{"formula": "Sr2ScGaSe5", "sg": "Cmc21", "xc": "r2SCAN+rVV10", "size of the Ga NMR quadrupolar coupling CQ [MHz]": 18.7, "highest pure quadrupole resonance frequency of gallium [MHz]": 10.2}
{"formula": "MgTi2Pd4Zn", "sg": "R-3m", "xc": "DFT (r2SCAN)", "size of the Ti NMR quadrupolar coupling CQ [MHz]": 1.49, "highest pure quadrupole resonance frequency of titanium [MHz]": 0.319, "electric field gradient (EFG) Vzz at zinc nuclei [×10²¹ V/m²]": -0.17, "asymmetry parameter of the electric field gradient at Zn": 0.00, "size of the Zn NMR quadrupolar coupling CQ [MHz]": 0.497, "highest pure quadrupole resonance frequency of zinc [MHz]": 0.149}
{"formula": "alpha-LuAlB4", "xc": "DFT (r2SCAN)", "size of the Al NMR quadrupolar coupling CQ [MHz]": 2.63, "highest pure quadrupole resonance frequency of aluminum [MHz]": 0.788}
{"formula": "rutile HfO2", "sg": "P42/mnm", "xc": "DFT (r2SCAN)", "size of the O NMR quadrupolar coupling CQ [MHz]": 1.11, "highest pure quadrupole resonance frequency of oxygen [MHz]": 0.327}
{"formula": "KNiP3O9", "sg": "R3", "xc": "r2SCAN+U", "size of the Ni NMR quadrupolar coupling CQ [MHz]": 0.550, "highest pure quadrupole resonance frequency of nickel [MHz]": 0.275, "electric field gradient (EFG) Vzz at phosphorus nuclei [×10²¹ V/m²]": -8.20, "asymmetry parameter of the electric field gradient at P": 0.47}
{"formula": "SrCaCoF7", "sg": "Pnma", "xc": "r2SCAN+U", "size of the Ca NMR quadrupolar coupling CQ [MHz]": 1.66, "highest pure quadrupole resonance frequency of calcium [MHz]": 0.352, "electric field gradient (EFG) Vzz at cobalt nuclei [×10²¹ V/m²]": 19.8, "asymmetry parameter of the electric field gradient at Co": 0.04, "size of the Co NMR quadrupolar coupling CQ [MHz]": 201, "highest pure quadrupole resonance frequency of cobalt [MHz]": 43.1}
{"formula": "ScTi2Co9", "sg": "R-3m", "xc": "DFT (r2SCAN)", "size of the Ti NMR quadrupolar coupling CQ [MHz]": 10.4, "highest pure quadrupole resonance frequency of titanium [MHz]": 2.22}
{"formula": "Sc2Co3Ir", "sg": "R-3m", "xc": "DFT (r2SCAN)", "size of the Co NMR quadrupolar coupling CQ [MHz]": 42.0, "highest pure quadrupole resonance frequency of cobalt [MHz]": 8.26}
{"formula": "K3Ba2RuO6", "sg": "C2/m", "xc": "DFT (r2SCAN)", "size of the Ru NMR quadrupolar coupling CQ [MHz]": 5.14, "highest pure quadrupole resonance frequency of ruthenium [MHz]": 1.37}
{"formula": "Bi2CoPtO8", "sg": "Cmmm", "xc": "r2SCAN+U", "size of the Co NMR quadrupolar coupling CQ [MHz]": 105, "highest pure quadrupole resonance frequency of cobalt [MHz]": 22.0}
{"formula": "Ba2ZnGa4Ge3", "sg": "P-4m2", "xc": "DFT (r2SCAN)", "size of the Zn NMR quadrupolar coupling CQ [MHz]": 10.5, "highest pure quadrupole resonance frequency of zinc [MHz]": 3.16}
{"formula": "SrAu3Ge", "sg": "I4mm", "xc": "DFT (r2SCAN)", "size of the Ge NMR quadrupolar coupling CQ [MHz]": 4.08, "highest pure quadrupole resonance frequency of germanium [MHz]": 0.680}
{"formula": "CrB-type LaGa", "xc": "DFT (r2SCAN)", "size of the Ga NMR quadrupolar coupling CQ [MHz]": 11.0, "highest pure quadrupole resonance frequency of gallium [MHz]": 6.06}
{"formula": "ScMgPd", "sg": "P-62m", "xc": "DFT (r2SCAN)", "size of the Mg NMR quadrupolar coupling CQ [MHz]": 1.72, "highest pure quadrupole resonance frequency of magnesium [MHz]": 0.471}
{"formula": "Rb2LaInBr6", "sg": "P21/c", "xc": "r2SCAN+rVV10", "size of the La NMR quadrupolar coupling CQ [MHz]": 7.00, "highest pure quadrupole resonance frequency of lanthanum [MHz]": 1.34, "electric field gradient (EFG) Vzz at indium nuclei [×10²¹ V/m²]": 1.72, "asymmetry parameter of the electric field gradient at In": 0.68, "size of the In NMR quadrupolar coupling CQ [MHz]": 32.1, "highest pure quadrupole resonance frequency of indium [MHz]": 5.14}
{"formula": "Ti2Ta2Mo3", "sg": "C2/m", "xc": "DFT (r2SCAN)", "size of the Ta NMR quadrupolar coupling CQ [MHz]": 304, "highest pure quadrupole resonance frequency of tantalum [MHz]": 63.8}